First-principles data

binary-encounter-Bethe (BEB) theory on G0W0 levels//ωB97X-D3(BJ) run on gaseous n-Si4H10, name: tetrasilane (remark: not checked against measurements) finished: electron energy at the peak of the ionization cross section = 56 eV
DFT (r2SCAN) run on an N vacancy with added 2 H near the interface of Si3N4 on Si(001), 0.3 Å into the amorphous Si3N4 from interface 1 (remark: one site in one model; one charge is only metastable; the glass itself may hold the carrier; the passivant doesn't stay bonded at the defect; a nearby site is lower; a lower state of another sort isn't counted; includes a wider rearrangement of the stack; the same calculation in HSE06 missed its lab check) finished: transition level above valence band of Si (+1/0) = 1.56 eV, transition level above valence band of Si (0/-1) = -0.19 eV
binary-encounter-Bethe (BEB) theory on G0W0 levels//ωB97X-D3(BJ) run on gaseous Mo(Me-amd), name: (N,N'-dimethylacetamidinato)molybdenum (remark: not checked against measurements) finished: total electron-impact ionization cross section at 50 eV = 22.9 Å², total electron-impact ionization cross section at 70 eV = 23.7 Å², total electron-impact ionization cross section at 100 eV = 22.8 Å², total electron-impact ionization cross section at 200 eV = 17.9 Å², total electron-impact ionization cross section at 500 eV = 10.4 Å², total electron-impact ionization cross section at 1000 eV = 6.28 Å²
DFT (r2SCAN) run on GaN (P63mc), ordered alloy formed by replacing 1 out of every 4 Ga atoms with In, wurtzite, charge-neutral Ga3InN4 cell, space group P3m1, In occupying entire (0001) planes, (10-10)[-12-10] shear with all other stress components relaxed finished: volume change (at 21% shear strain) = -1.2 %, volume change (at 24.5% shear strain) = -1.8 %, volume change (at 28% shear strain) = -2.6 %, volume change (at 29.8% shear strain) = -3.1 %, volume change (at 31.5% shear strain) = -3.6 %
DFT (r2SCAN) run on interstitial O in amorphous In-Ga-Zn oxide (In:Ga:Zn = 2:1:1), at a site where it rests at charge 0 as a peroxide ion, with O bonded to In at 2.18 Å, Ga at 2.19 Å, In at 2.24 Å, and O bonded to In at 2.11 Å, Fermi level at the conduction band minimum, against ½O2 (remark: a learned potential made the glass; not checked against measurements, and a related check on crystals missed; a single hole may be bound too weakly; one site in one model; a lower form of another sort isn't counted) finished: formation energy (charge -1) = 0.46 eV
r²SCAN ΔSCF on HSE06 geometries run on HfO2/SiO2 on strained Si0.75Ge0.25(001) with the in-plane lattice constant of Si, O atom (bonded to 2 Si at 1.61 to 1.62 Å with an angle of 142°; 4.8 Å from the defect's centre; 1.1 Å into the amorphous SiO2 from the Si0.75Ge0.25/SiO2 interface at the channel's upper face) at a Si vacancy with added 3 H (charge +1; 2.9 Å into the Si0.75Ge0.25 from the Si0.75Ge0.25/SiO2 interface at the channel's upper face) in a stack (remark: atoms' shifts narrowly missed their lab check; one small model of the interface; the alloy is an ordered stand-in) finished: core-level O 1s binding-energy shift (relative to the mean line inside the amorphous SiO2 on the channel's upper face without the defect) = -0.48 eV
PBE0-D3(BJ)//ωB97X-D3(BJ) run on the gas-phase dissociative electron attachment e⁻ + W(CO)4(NCMe) → W(CO)3(NCMe)⁻ (rearranged) + CO, NCMe: acetonitrile (remark: not checked against measurements) finished: thermochemical threshold energy at 0 K = -0.14 eV
DFT (PBEsol) run on RuAl(110)/SiO2(0001) coincidence interface (α-quartz, O-terminated), Mg on Ru site, areal solute density 1/1.26 nm⁻², commensurate 10:6 surface cells, θ = 0°, ε(SiO2) = 1.1%, -1% (remark: the same calculation in r2SCAN missed its lab check; an idealized interface, with no sites tried inside the SiO2; the partner has distorted; the interface was relaxed in a higher electronic state; the conductor would break within itself first; the fracture surfaces are metastable; the bare oxygen-rich face may have a lower form) finished: Rice-Wang change in the work of separation per solute atom (negative if embrittling) (solute on the RuAl fracture surface) = 1.92 eV
DFT (r2SCAN) run on amorphous In-Ga-O with In:Ga = 1:2, In atom (bonded to 6 O; 4.00 Å from the defect) at an O vacancy (charge 0; the missing O was bonded to 3 In and 1 Ga; nearest metals In at 1.7 Å, Ga at 2.1 Å, In at 2.3 Å, In at 2.4 Å and Ga at 3.0 Å) (remark: such values missed their lab check, which had only other elements; a learned potential made the glass) finished: quadrupole coupling C_Q of ¹¹⁵In = -338 MHz, field-gradient asymmetry η = 0.14
DFT (r2SCAN) run on AlN, complex of B incorporated on the Al sublattice and Si incorporated on the Al sublattice (B_{Al}–Si_{Al}), charge 0, C1 symmetry, atom: the defect's Si, with 4 N as neighbours finished: single-atom (Einstein) wavenumber (stiffest axis, with all other atoms held) = 626 cm-1, single-atom (Einstein) wavenumber (middle axis, with all other atoms held) = 533 cm-1, single-atom (Einstein) wavenumber (softest axis, with all other atoms held) = 526 cm-1
HSE06-D3(BJ)//r²SCAN+rVV10 run on H/Si(001)-(2×1) with ε∥ = +3.0%, reaction H* + H* → H2(g) (recombinative desorption; both atoms leave one Si atom) with both atoms from the first of two neighbouring top atoms that aren't dimerised (SiH-H and SiH-H), surface supercell of 2.51 nm² (remark: r2SCAN+rVV10 missed its lab check on barriers; the saddle may be that of another motion) finished: activation barrier (largest rise from a minimum to a saddle) = 2.00 eV, reverse barrier (largest rise from a minimum to a saddle) = 0.15 eV
PBEsol on r²SCAN geometries run on Ni3Si (Pm-3m), Pd on Ni's site, rich limits set by the pure elements or spontaneous vacancies, ignoring other compounds (remark: not checked against measurements) finished: solution energy (Ni-rich, Pd from bulk Pd) = 0.43 eV, solution energy (Si-rich, Pd from bulk Pd) = -0.27 eV
hybrid DFT (HSE06) run on 4H-SiC, Os incorporated on the Si sublattice (Os_{Si}), 4H polytype, charge -1, spin 1/2, on the hexagonal site of Si, about Cs symmetry, nucleus: Os with 4 C at 2.00 to 2.06 Å, part of the defect and with the most spin (remark: transition-metal guests' couplings missed their lab check; the orbital term is left out, and may be large; the isotropic part lacks core polarization; in a test radical the isotropic part was over 25% off the all-electron value) finished: axial ¹⁸⁹Os hyperfine coupling b (A∥ = a + 2b) = 82.4 MHz
r²SCAN+rVV10 run on zinc blende Al0.67Sc0.33N with As on 8.33% of the anion sites, stress-free, one quasi-random Al32Sc16N44As4 cell finished: mean Bader charge of Al = 2.46 e, mean Bader charge of Sc = 1.88 e, mean Bader charge of N = -2.27 e, mean Bader charge of As = -2.15 e
DFT (r2SCAN) run on Pt_W substitutional defect in amorphous W4N, sample mean, one value per site (remark: not checked against measurements; a learned potential made the glass; some hops don't start from their lowest state; sites were chosen for an easy hop of the host's atom) finished: binding energy to a neighbouring W vacancy (positive if they attract) = 0.22 eV, barrier to hop into a neighbouring W vacancy = 0.76 eV, activation energy of the vacancy hop relative to W's own (barrier difference less binding) = -0.33 eV
r²SCAN+rVV10 run on a shorted capacitor of polar (Pca21) Hf0.5Zr0.5O2 (001) between Mo(110) electrodes, 8 cation planes thick, ordered alloy, bcc Mo strained to fit the film, abrupt single-domain model, polarization counted from cubic fluorite, with V in place of all the outermost cations and 1/2 O added for each outermost cation at its top interface, polarized away from the top interface (remark: not checked against measurements; sensitive to spin) finished: out-of-plane electric field in the film (negative if it opposes the polarization) = -4.1 MV/cm
ωB97M-V//r²SCAN+rVV10 run on RuCp2 adsorbed on InP(100)-(2×2), ending in P dimers with one H each, molecular adsorbate, areal density 0.72 nm⁻² (remark: not checked against measurements) finished: adsorption energy (negative if bound) = -0.77 eV
HSE06-D3(BJ)//r²SCAN+rVV10 run on bare wurtzite ZnO(10-10), reaction ZrCl4 → ZrCl3* + Cl* (dissociative adsorption), simulation cell of area 1.34 nm² (remark: not checked against measurements) finished: adsorption energy before reaction (negative if bound) = -4.35 eV, reaction energy (from the separated reactants to the product) = -4.01 eV
DFT (r2SCAN) run on amorphous In-Ga-Zn-O (In:Ga:Zn = 5:1:6), O atom (bonded to 2 In and 2 Zn; 3.71 Å from the defect) at interstitial H (charge +1; as a hydroxyl; nearest metals In at 2.6 Å, In at 2.7 Å, In at 2.7 Å, Zn at 2.9 Å and Ga at 2.9 Å) (remark: not checked against measurements; a learned potential made the glass; includes a lasting rearrangement of the glass; without the cell's charged background, about 0.2 eV higher per unit of positive charge; with the core hole its sign may differ) finished: initial-state O 1s binding-energy shift (relative to its element's mean in the defect-free film) = -0.10 eV, initial-state O 1s binding-energy shift (relative to the same atom without the defect) = 0.17 eV
PBEsol on rescaled r²SCAN geometries run on cubic Mo (Im-3m), interstitial H paired with Al substituting for Mo, 108-site cell, d_pair = 2.83 Å, 2 host neighbors in common, CN(H–Mo) = 4 (remark: not checked against measurements) finished: binding energy (positive if they attract) = 0.102 eV
RPBE on r²SCAN geometries run on NiSi2 (Fm-3m), Na migration by the interstitial mechanism (remark: not checked against measurements) finished: migration barrier (in all three dimensions) = 1.95 eV, solution energy at the highest saddle (against bulk Na) = 5.14 eV
ωB97M-V/SMD//B3LYP-D4 with no outer waters run on aqueous conversion of [Co(C5H7O2)2(H2O)2] (octahedral, quartet, ligand bound by 4 carbonyl O) to [Co(C5H7O2)2(H2O)] (trigonal bipyramidal, quartet, ligand bound by 4 carbonyl O), balanced by liquid water; ligand, in any protonation state: acetylacetonate (remark: not checked against measurements) finished: standard Gibbs energy change at 25 °C = 16.1 kJ/mol
PBEsol on HSE06 geometries run on monoclinic HfO2, complex of Mg incorporated on the Hf sublattice and W incorporated on the Hf sublattice (Mg_{Hf}–W_{Hf}), charge -1, spin 1/2, about C1 symmetry, nucleus: Hf with 7 O at 2.04 to 2.23 Å, 3.42 Å from the atom with the most spin (remark: hardly checked against measurements for such a metal; the isotropic part lacks core polarization) finished: isotropic ¹⁷⁷Hf hyperfine coupling a = 25.7 MHz, axial ¹⁷⁷Hf hyperfine coupling b (A∥ = a + 2b) = 0.91 MHz
HSE06 ΔSCF on r²SCAN geometries run on amorphous In-Zn oxide (In:Zn = 5:1), In atom (with a share of the trapped electrons; neighbours O at 2.09, 2.10, 2.12 and 2.22 Å; nearest metal In at 2.90 Å; 1.9 Å from the defect) at an O vacancy (charge 0; the missing O was bonded to 4 In; nearest metals In at 1.9 Å, In at 1.9 Å, In at 2.3 Å, In at 2.4 Å and In at 3.8 Å) (remark: not checked against measurements; a learned potential made the glass; it may ionize in a larger cell) finished: core-level In 3d binding-energy shift (relative to its element's mean in the defect-free film) = -0.43 eV